baddeleyite-type HfO2, defect pair of a Ca-on-Hf substitution and a Ta-on-Hf substitution, charge -2, spin 1/2, about C1 symmetry, nucleus: Hf with 7 O at 2.05 to 2.24 Å, 3.41 Å from the atom with the most spin
functional: DFT-HSE06
remark: hardly checked against measurements for such a metal; the isotropic part lacks core polarization
¹⁷⁷Hf HFC principal value Aii (lowest in magnitude): 18.0 MHz
intermediate-magnitude principal value of the ¹⁷⁷Hf hyperfine tensor: 18.7 MHz
hafnium-177 hyperfine interaction tensor eigenvalue farthest from zero: 19.1 MHz